Simulation summary

[r2SCAN+rVV10] Sr/Sn co-substituted wurtzite AlN with cation-site fractions of 12.5% Sr and 12.5% Sn, fully relaxed, one Al36Sr6Sn6N48 SQS, uniform switching through the layered hexagonal (P6_3/mmc) structure: volume per cation site (at the transition state) = 22.96 Å³, c/a ratio (at the transition state) = 1.242, calculated band gap (at the transition state) = 1.76 eV
[r²SCAN] amorphous multicomponent oxide with In, Ga and Zn cations in a mole ratio of 10:1:1, In atom (bonded to 5 O at 2.02 to 2.19 Å), pristine structure from quench run 6 (remark: such values missed their lab check, which had only other elements; a learned potential made the glass): quadrupole coupling C_Q of ¹¹⁵In = -88 MHz, field-gradient asymmetry η = 0.70
[DD-PBE0] Cl-doped amorphous Ga-Zn-O (one Cl_O, Ga:Zn = 2:1) (remark: a learned potential made the glass; not checked against measurements; some of its traps are shallow in r2SCAN, and may ionise in a larger cell): standard deviation over sites of the transition level (+1/-1) = 0.36 eV
[r2SCAN+rVV10] Si(100)-(2×1), with one H on each dimer atom, band of the skeletal bend at CH bonded to two C and Ru (mixed with the antisymmetric Ru-C stretch of CH bonded to two C and Ru; 2 modes per cell) at the reacting site after the step Si-H* + RuCp2 → Si-Ru(C5H5)* + CpH, 1.2 nm² cell (remark: not checked against measurements; the product may have lower forms): infrared intensity (per cell, field normal to the surface) = 0.9 km/mol
[PBEsol] pristine Rh(111) slab, band of the C-H stretch of CH2 bonded to C and two Rh (mixed with the C-H stretch of CH3 bonded to C; the higher in wavenumber of 2 such; one mode per cell) at the reacting site before the step Et* + H* → C2H6 (earlier: C2H6 dissociates at a bond to H), lateral cell size 1.0 nm²: mean length of the stretching bonds = 1.109 Å
[HSE06] monoclinic HfO2, Nb_Hf–C_O pair, charge 0, spin 1/2, on the O site with 4 Hf at a mean 2.20 Å, about C1 symmetry, nucleus: Hf with 6 O at 2.03 to 2.28 Å and 1 C at 2.26 Å, 2.26 Å from the atom with the most spin (remark: this charge is never the stable one): net spin on the atom (in its Voronoi cell) = 0.022 electrons, net s spin on the atom (in its PAW sphere) = 0.001 electrons, net p spin on the atom (in its PAW sphere) = 0.002 electrons, net d spin on the atom (in its PAW sphere) = 0.012 electrons
[HSE06 ΔSCF on r2SCAN geometries] a-Ga-Zn-O (cation ratio Ga:Zn = 5:1), Ga atom (with a share of the trapped electrons; neighbours O at 1.86, 1.89 and 1.91 Å; nearest metal Ga at 2.40 Å; 1.43 Å from the defect) at an O vacancy with one H 2.2 Å away (charge -1; as H on metal; the missing O was bonded to 2 Ga and 1 Zn; the metals nearest to the vacant site are Ga at 1.4 Å, Ga at 1.6 Å, Zn at 2.4 Å, Ga at 2.7 Å and Zn at 3.1 Å) (remark: not checked against measurements; a learned potential made the glass; metals trap two of the electrons; without the cell's charged background, about 0.2 eV higher per unit of positive charge): core-level Ga 2p binding-energy shift (relative to its element's mean in the defect-free film) = -0.54 eV
[r2SCAN+rVV10] a free-standing (110) film of 6 cation layers cut from rutile (P42/mnm) TiO2, 2×1 cell, bare, doped with 1 Si for Ti per 38 Å² cell, dopants in the middle layers (remark: not checked against measurements): mean change on doping in the bond vectors of cation layer 1 (counted from the surface, mean of both faces) = 0.01 Å, mean change on doping in the bond vectors of cation layer 2 (counted from the surface, mean of both faces) = 0.03 Å, mean change on doping in the bond vectors of cation layer 3 (counted from the surface, mean of both faces) = 0.07 Å
[PBEsol] hydroxylated α-Al2O3(0001) (15.3 bridging OH/nm²), band of the C-C stretch of CH3 bonded to C (mixed with the C-C stretch of CH2 bonded to C and Si; one mode per cell) at the reacting site after the step O-H* + Si(nPr)Cl3 → O-Si(nPr)Cl2* + HCl, lateral cell size 1.4 nm² (remark: the product may have lower forms): mean length of the stretching bonds = 1.522 Å
[r²SCAN] amorphous multicomponent oxide with In, Ga and Zn cations in a mole ratio of 3:1:1, O atom (bonded to 2 In and 1 Zn; 2.99 Å from the defect) at an O vacancy with one H 4.0 Å away (charge -1; as H on metal; the missing O was bonded to 2 In and 2 Zn; the metals nearest to the vacant site are Ga at 1.6 Å, In at 1.6 Å, Zn at 2.1 Å, Ga at 3.2 Å and Zn at 3.4 Å) (remark: not checked against measurements; a learned potential made the glass; it may ionize in a larger cell; metals trap two of the electrons, and in HSE06 such forms are almost never as stable as charge +1; without the cell's charged background, about 0.2 eV higher per unit of positive charge; with the core hole its sign may differ): initial-state O 1s binding-energy shift (relative to its element's mean in the defect-free film) = -0.55 eV, initial-state O 1s binding-energy shift (relative to the same atom without the defect) = -0.01 eV
[binary-encounter-Bethe (BEB) theory on G0W0 levels//ωB97X-D3(BJ)] gaseous Zr(SH)4, name: tetrakis(sulfanyl)zirconium (remark: not checked against measurements): electron-impact ionization rate coefficient (Maxwellian electrons, kT = 2 eV) = 8e-16 m³/s, electron-impact ionization rate coefficient (Maxwellian electrons, kT = 3 eV) = 6.3e-15 m³/s, electron-impact ionization rate coefficient (Maxwellian electrons, kT = 5 eV) = 3.8e-14 m³/s, electron-impact ionization rate coefficient (Maxwellian electrons, kT = 10 eV) = 1.8e-13 m³/s
[TASK] Ga on Si's site near the interface of Si3N4 on the polar faces of GaN, 5.0 Å into the amorphous Si3N4 from interface 2, the N face, (000-1), of GaN against Si3N4, at a site bonded to 4 N (remark: one site in one model; shallow levels aren't counted): stable charge with the Fermi level at the VBM of GaN = 1 e, stable charge with the Fermi level at the CBM of GaN = -1 e
[RPBE//r2SCAN+rVV10] clean tungsten (110) surface, reaction CCTBA → CO* + C11H10Co2O5* (dissociative adsorption), 1.13 nm² slab cell (remark: r2SCAN+rVV10 missed its lab check on barriers; a higher saddle may lie on the way; the saddle may be that of another motion): activation barrier (from the adsorbed state) = 2.29 eV, transition-state energy (relative to the separated reactants) = -1.59 eV, reverse barrier = 0.48 eV
[ωB97M-V/SMD//B3LYP-D4] the third intermediate in the aqueous cleavage of the Ge-N bond of GeF3-NH2 (a cluster model of the oxidised surface of a nitride of Ge) by HF2⁻, 3 further explicit waters, etchant at 1 mol/L, associative path; at this point: adduct: Ge-N Wiberg bond order (bond to the leaving group) = 0.58, intrinsic atomic orbital charge on the central Ge = 1.86 e, intrinsic atomic orbital charge on the leaving N = -0.76 e, Ge-O Wiberg bond order (new bond) = 0.79
[RPBE//r2SCAN+rVV10] α-AlF3(01-12) with one added AlF3 unit, ligand transfer F* + AlCl(CH3)2 → CH3* + AlFCl(CH3), which hands CH3 to the added Al atom (originally bonded to 5 F; already with 1 CH3 in place of as many F), 1.92 nm² cell (remark: not checked against measurements): adsorption energy before reaction (negative if bound) = -0.98 eV, reaction energy (from the separated reactants to the separated products) = 0.10 eV, reaction energy (from the separated reactants to the adsorbed products, before desorption) = -1.57 eV, desorption energy of the gaseous product = 1.67 eV
[ωB97M-V/SMD//B3LYP-D4] wet-etch step in which aqueous OH⁻ breaks the Ge-O bond of the SiGe oxide model Ge(OH)3-OSiH3, explicit solvation by 6 further H2O, 1 mol dm⁻³ etchant, by an associative mechanism (remark: this method missed its lab check): electronic energy of the reactant complex relative to the separated reactants = -88.7 kJ/mol, electronic energy of the first transition state relative to the separated reactants (Ge-O forms) = -66.6 kJ/mol, electronic energy of the first intermediate relative to the separated reactants (adduct) = -69.8 kJ/mol, electronic energy of the second transition state relative to the separated reactants (H transfer) = -69.7 kJ/mol, electronic energy of the second intermediate relative to the separated reactants (adduct) = -114.5 kJ/mol, electronic energy of the third transition state relative to the separated reactants (Ge-O breaks) = -75.9 kJ/mol